Calculated properties

NbS (P-6m2, No. 187) by r2SCAN → density of states within about 0.4 eV of the Fermi energy 0.582 states/eV per atom
MgSc5 (P-6m2, No. 187), manganese-for-scandium substitution (Mn_Sc) (site 1 of 3), 1 in 20 by PBEsol → density of states within about 0.4 eV of the Fermi energy 1.496 states/eV per atom, spin polarisation in the vicinity of the Fermi level -0.77 %, total spin magnetic moment of the cell 1.519 μB, maximum local spin moment 3.376 μB
Y2Ru2BSi2 (C2/m) by PBEsol → density of states within about 0.4 eV of the Fermi energy 0.444 states/eV per atom
SrLa5In6 (Immm, No. 71), neutral antisite lanthanum on the indium sublattice (La_In) (next to 6 In, 6 La and 2 Sr), 24-atom cell by r2SCAN → density of states within about 0.4 eV of the Fermi energy 0.759 states/eV per atom
NiCuIn3 (P3m1), neutral Cu-on-Ni antisite, 30-atom cell by PBEsol → density of states within about 0.4 eV of the Fermi energy 0.280 states/eV per atom
Hf3Ge2 (P4/mbm, No. 127), nickel-for-hafnium substitution (Ni_Hf) (4-fold site), 1 in 18 by optB88-vdW → density of states within about 0.4 eV of the Fermi energy 0.661 states/eV per atom
VWMo2Si8 (Cmm2, No. 35) by HSE06 → density of states within about 0.4 eV of the Fermi energy 0.219 states/eV per atom
Ti5InBi2 (C2/c, No. 15), neutral bismuth-site vacancy (V_Bi), 32-atom cell by PBEsol → density of states within about 0.4 eV of the Fermi energy 1.097 states/eV per atom
GaAlAs2 (Cm, No. 8), neutral antisite arsenic on the gallium sublattice (As_Ga), 40-atom cell by PBEsol → density of states within about 0.4 eV of the Fermi energy 0.370 states/eV per atom
Au5Ag2Zn5 (C2/m, No. 12), neutral antisite zinc on the gold sublattice (Zn_Au) (next to 2 Ag, 3 Au and 7 Zn), 36-atom cell by r2SCAN+D4 (remark: doubtful) → density of states within about 0.4 eV of the Fermi energy 0.273 states/eV per atom
Zr5Ti3N8 (P4/mmm, No. 123), phosphorus-for-nitrogen substitution (P_N) (site 2 of 5), 6.25% P by AM05 → density of states within about 0.4 eV of the Fermi energy 0.403 states/eV per atom
Ti8Fe3CoIn4 (P1) by BEEF-vdW → density of states within about 0.4 eV of the Fermi energy 0.896 states/eV per atom
Re2WNi12 (I4/m, No. 87) by r2SCAN+rVV10 → density of states within about 0.4 eV of the Fermi energy 0.873 states/eV per atom, mixing enthalpy with respect to I4/m ReNi4 and I4/m WNi4 -2.503 meV atom⁻¹
VFeNiZn3 (I4/mmm, No. 139) by PBEsol (remark: doubtful) → density of states within about 0.4 eV of the Fermi energy 0.805 states/eV per atom, spin polarisation in the vicinity of the Fermi level -39.13 %, maximum local spin moment 2.342 μB, mixing enthalpy with respect to P4/mmm VNi2Zn3 and P4/mmm VFe2Zn3 53.32 meV atom⁻¹
CsCl-type RuAl, palladium-for-aluminum substitution (Pd_Al), 1 in 16 by PBEsol → density of states within about 0.4 eV of the Fermi energy 0.798 states/eV per atom
Pd6InSb (P-6m2, No. 187), neutral nitrogen at an interstitial site (N_i), 24-atom cell by HSE06 → density of states within about 0.4 eV of the Fermi energy 0.301 states/eV per atom
Cu7BiO12 (Im-3, No. 204), neutral copper-site vacancy (V_Cu) (4-fold site), 40-atom cell by r2SCAN → density of states within about 0.4 eV of the Fermi energy 0.476 states/eV per atom
TiRuP (P31m), S substituting for P (next to 6 Ru and 3 Ti), 1 in 9 by HSE06 → density of states within about 0.4 eV of the Fermi energy 0.388 states/eV per atom
PtNi2Al3 (Pmmm, No. 47), indium-for-aluminum substitution (In_Al) (next to 6 Al, 6 Ni and 2 Pt), 1 in 12 by r2SCAN+SOC → density of states within about 0.4 eV of the Fermi energy 0.404 states/eV per atom
TiNbV4 (F-43m, No. 216), tantalum-for-niobium substitution (Ta_Nb), 1 in 4 by BLYP → density of states within about 0.4 eV of the Fermi energy 1.583 states/eV per atom
LuPtSn (P31m, No. 157), neutral antisite platinum on the tin sublattice (Pt_Sn), 27-atom cell by optB88-vdW → density of states within about 0.4 eV of the Fermi energy 0.468 states/eV per atom
SnGe6Si (R3m, No. 160), carbon-for-germanium substitution (C_Ge) (site 1 of 6), 1 in 24 by PBEsol → density of states within about 0.4 eV of the Fermi energy 0.100 states/eV per atom
MnTi2O4 (I41/amd), neutral Ti vacancy, 28-atom cell by r2SCAN → density of states within about 0.4 eV of the Fermi energy 0.347 states/eV per atom, spin polarisation in the vicinity of the Fermi level 61.51 %, total spin magnetic moment of the cell 23.85 μB, maximum local spin moment 4.380 μB
Hf2Fe7 (C2/m, No. 12), neutral iron-site vacancy (V_Fe) (site 1 of 3), 36-atom cell by r2SCAN → density of states within about 0.4 eV of the Fermi energy 0.652 states/eV per atom, spin polarisation in the vicinity of the Fermi level -31.85 %, total spin magnetic moment of the cell 60.84 μB, maximum local spin moment 2.724 μB